Crystal  Space group  System  Theory  Remark  Result
Ru2B3  P63/mmc  -  TASK  not checked against measurements  ballistic conductance per unit area across the (0001) plane 0.353 ×10¹⁵ S/m²; ballistic conductance per unit area across the (10-10) plane 0.513 ×10¹⁵ S/m²; ballistic conductance per unit area across the (11-20) plane 0.543 ×10¹⁵ S/m²; ballistic conductance per unit area across the (10-11) plane 0.525 ×10¹⁵ S/m²; mean ballistic G/A, averaged over all planes 0.513 ×10¹⁵ S/m²
half-Heusler MgPtSb  -  -  TASK  not checked against measurements  ballistic conductance per unit area across the (001) plane 0.646 ×10¹⁵ S/m²; ballistic conductance per unit area across the (110) plane 0.635 ×10¹⁵ S/m²; ballistic conductance per unit area across the (111) plane 0.664 ×10¹⁵ S/m²; mean ballistic G/A, averaged over all planes 0.648 ×10¹⁵ S/m²
tetragonal WSi2  -  -  RPBE  not checked against measurements  ballistic conductance per unit area across the (001) plane 0.145 ×10¹⁵ S/m²; ballistic conductance per unit area across the (100) plane 0.133 ×10¹⁵ S/m²; ballistic conductance per unit area across the (110) plane 0.135 ×10¹⁵ S/m²; ballistic conductance per unit area across the (101) plane 0.152 ×10¹⁵ S/m²; ballistic conductance per unit area across the (111) plane 0.145 ×10¹⁵ S/m²; mean ballistic G/A, averaged over all planes 0.153 ×10¹⁵ S/m²
Bi2Ir2O7  Fd-3m  r2SCAN structure  r²SCAN  -  ballistic conductance per unit area across the (001) plane 0.330 ×10¹⁵ S/m²; ballistic conductance per unit area across the (110) plane 0.333 ×10¹⁵ S/m²; ballistic conductance per unit area across the (111) plane 0.314 ×10¹⁵ S/m²
LaSn2  Cmmm  r2SCAN structure, axes a < c < b  PBEsol  -  ballistic conductance per unit area across the (001) plane 0.410 ×10¹⁵ S/m²; ballistic conductance per unit area across the (100) plane 0.476 ×10¹⁵ S/m²; ballistic conductance per unit area across the (010) plane 0.297 ×10¹⁵ S/m²; ballistic conductance per unit area across the (110) plane 0.466 ×10¹⁵ S/m²; ballistic conductance per unit area across the (101) plane 0.436 ×10¹⁵ S/m²; ballistic conductance per unit area across the (011) plane 0.405 ×10¹⁵ S/m²
CrB-type SrSi  Cmcm  r2SCAN structure, axes c < a < b  PBEsol  -  ballistic conductance per unit area across the (001) plane 0.270 ×10¹⁵ S/m²; ballistic conductance per unit area across the (100) plane 0.182 ×10¹⁵ S/m²; ballistic conductance per unit area across the (010) plane 0.124 ×10¹⁵ S/m²; ballistic conductance per unit area across the (110) plane 0.182 ×10¹⁵ S/m²; ballistic conductance per unit area across the (101) plane 0.243 ×10¹⁵ S/m²; ballistic conductance per unit area across the (011) plane 0.259 ×10¹⁵ S/m²
W2N  I41/amd  -  r²SCAN with spin–orbit coupling  not checked against measurements; the lattice has imaginary phonons at 295 K in one or more functionals  ballistic conductance per unit area across the (001) plane 0.686 ×10¹⁵ S/m²; ballistic conductance per unit area across the (100) plane 0.851 ×10¹⁵ S/m²; ballistic conductance per unit area across the (110) plane 0.848 ×10¹⁵ S/m²; ballistic conductance per unit area across the (101) plane 0.837 ×10¹⁵ S/m²; ballistic conductance per unit area across the (111) plane 0.843 ×10¹⁵ S/m²; mean ballistic G/A, averaged over all planes 0.817 ×10¹⁵ S/m²
LiCa2Ge3  Pnnm  r2SCAN structure, axes c < a < b  LAK  -  ballistic conductance per unit area across the (111) plane 0.268 ×10¹⁵ S/m²
Pd2PbBi  Cmc21  r2SCAN structure, axes b < a < c  LAK  -  ballistic conductance per unit area across the (111) plane 0.373 ×10¹⁵ S/m²
CaCdGe  P-62m  r2SCAN structure  HSE06  its Fermi surface is small, so slight doping could change this greatly; this method found a gap on its coarse mesh, which may be false  ballistic conductance per unit area across the (0001) plane 0.0222 ×10¹⁵ S/m²; ballistic conductance per unit area across the (10-10) plane 0.0156 ×10¹⁵ S/m²; ballistic conductance per unit area across the (11-20) plane 0.0155 ×10¹⁵ S/m²; ballistic conductance per unit area across the (10-11) plane 0.0206 ×10¹⁵ S/m²
Mg2Ni3P  R-3m  -  LAK  not checked against measurements  ballistic conductance per unit area across the (0001) plane 1.00 ×10¹⁵ S/m²; ballistic conductance per unit area across the (10-10) plane 0.521 ×10¹⁵ S/m²; ballistic conductance per unit area across the (11-20) plane 0.505 ×10¹⁵ S/m²; ballistic conductance per unit area across the (10-11) plane 0.564 ×10¹⁵ S/m²; mean ballistic G/A, averaged over all planes 0.698 ×10¹⁵ S/m²
LuTe3  Cmcm  r2SCAN structure, axes a < c < b  r²SCAN with spin–orbit coupling  without dispersion, so weakly bound layers or chains may lie too far apart  ballistic conductance per unit area across the (001) plane 0.488 ×10¹⁵ S/m²; ballistic conductance per unit area across the (100) plane 0.488 ×10¹⁵ S/m²; ballistic conductance per unit area across the (010) plane 0.0164 ×10¹⁵ S/m²; ballistic conductance per unit area across the (110) plane 0.482 ×10¹⁵ S/m²; ballistic conductance per unit area across the (101) plane 0.410 ×10¹⁵ S/m²; ballistic conductance per unit area across the (011) plane 0.481 ×10¹⁵ S/m²
C49 HfSi2  Cmcm  r2SCAN structure, axes c < a < b  PBEsol  -  ballistic conductance per unit area across the (111) plane 0.386 ×10¹⁵ S/m²
NbPtGe  Pnma  r2SCAN structure, axes b < a < c  r²SCAN  -  ballistic conductance per unit area across the (001) plane 0.394 ×10¹⁵ S/m²; ballistic conductance per unit area across the (100) plane 0.366 ×10¹⁵ S/m²; ballistic conductance per unit area across the (010) plane 0.362 ×10¹⁵ S/m²; ballistic conductance per unit area across the (110) plane 0.357 ×10¹⁵ S/m²; ballistic conductance per unit area across the (101) plane 0.380 ×10¹⁵ S/m²; ballistic conductance per unit area across the (011) plane 0.359 ×10¹⁵ S/m²
NbNiB2  Pnma  r2SCAN structure, axes b < a < c  PBEsol  -  ballistic conductance per unit area across the (001) plane 0.206 ×10¹⁵ S/m²; ballistic conductance per unit area across the (100) plane 0.435 ×10¹⁵ S/m²; ballistic conductance per unit area across the (010) plane 0.382 ×10¹⁵ S/m²; ballistic conductance per unit area across the (110) plane 0.366 ×10¹⁵ S/m²; ballistic conductance per unit area across the (101) plane 0.378 ×10¹⁵ S/m²; ballistic conductance per unit area across the (011) plane 0.364 ×10¹⁵ S/m²
L12 Ni3Sn  Pm-3m  r2SCAN structure  LAK  -  ballistic conductance per unit area across the (001) plane 0.246 ×10¹⁵ S/m²; ballistic conductance per unit area across the (110) plane 0.272 ×10¹⁵ S/m²; ballistic conductance per unit area across the (111) plane 0.272 ×10¹⁵ S/m²
Sr3Ag2  R-3  r2SCAN structure  PBEsol  -  ballistic conductance per unit area across the (0001) plane 0.263 ×10¹⁵ S/m²; ballistic conductance per unit area across the (10-10) plane 0.214 ×10¹⁵ S/m²; ballistic conductance per unit area across the (11-20) plane 0.216 ×10¹⁵ S/m²; ballistic conductance per unit area across the (10-11) plane 0.228 ×10¹⁵ S/m²
NbNiAs2  Pnma  r2SCAN structure, axes b < a < c  r²SCAN with spin–orbit coupling  -  ballistic conductance per unit area across the (111) plane 0.313 ×10¹⁵ S/m²
CaCuBi  P63/mmc  r2SCAN structure  LAK  without dispersion, so weakly bound layers or chains may lie too far apart; its Fermi surface is small, so slight doping could change this greatly; it has a gap, or nearly one, in some functional, so may be no metal  ballistic conductance per unit area across the (0001) plane 0.00607 ×10¹⁵ S/m²; ballistic conductance per unit area across the (10-10) plane 0.0137 ×10¹⁵ S/m²; ballistic conductance per unit area across the (11-20) plane 0.0139 ×10¹⁵ S/m²; ballistic conductance per unit area across the (10-11) plane 0.0127 ×10¹⁵ S/m²
La10Si8O3  P6/mmm  r2SCAN structure  r²SCAN with spin–orbit coupling  -  ballistic conductance per unit area across the (0001) plane 0.203 ×10¹⁵ S/m²; ballistic conductance per unit area across the (10-10) plane 0.187 ×10¹⁵ S/m²; ballistic conductance per unit area across the (11-20) plane 0.187 ×10¹⁵ S/m²; ballistic conductance per unit area across the (10-11) plane 0.212 ×10¹⁵ S/m²
Zr3Te  I-4  r2SCAN structure  LAK  -  ballistic conductance per unit area across the (001) plane 0.135 ×10¹⁵ S/m²; ballistic conductance per unit area across the (100) plane 0.179 ×10¹⁵ S/m²; ballistic conductance per unit area across the (110) plane 0.182 ×10¹⁵ S/m²; ballistic conductance per unit area across the (101) plane 0.149 ×10¹⁵ S/m²; ballistic conductance per unit area across the (111) plane 0.158 ×10¹⁵ S/m²
Y4Co3Ga16  P4/mmm  r2SCAN structure  r²SCAN  -  ballistic conductance per unit area across the (001) plane 0.0939 ×10¹⁵ S/m²; ballistic conductance per unit area across the (100) plane 0.224 ×10¹⁵ S/m²; ballistic conductance per unit area across the (110) plane 0.216 ×10¹⁵ S/m²; ballistic conductance per unit area across the (101) plane 0.205 ×10¹⁵ S/m²; ballistic conductance per unit area across the (111) plane 0.206 ×10¹⁵ S/m²
HfCoP  Pnma  r2SCAN structure, axes b < a < c  r²SCAN with spin–orbit coupling  its Fermi surface is small, so slight doping could change this greatly  ballistic conductance per unit area across the (001) plane 0.0407 ×10¹⁵ S/m²; ballistic conductance per unit area across the (100) plane 0.0381 ×10¹⁵ S/m²; ballistic conductance per unit area across the (010) plane 0.0566 ×10¹⁵ S/m²; ballistic conductance per unit area across the (110) plane 0.0532 ×10¹⁵ S/m²; ballistic conductance per unit area across the (101) plane 0.0414 ×10¹⁵ S/m²; ballistic conductance per unit area across the (011) plane 0.0543 ×10¹⁵ S/m²
ScNi2Ga  Fm-3m  -  r²SCAN  not checked against measurements  ballistic conductance per unit area across the (001) plane 0.759 ×10¹⁵ S/m²; ballistic conductance per unit area across the (110) plane 0.866 ×10¹⁵ S/m²; ballistic conductance per unit area across the (111) plane 0.935 ×10¹⁵ S/m²; mean ballistic G/A, averaged over all planes 0.861 ×10¹⁵ S/m²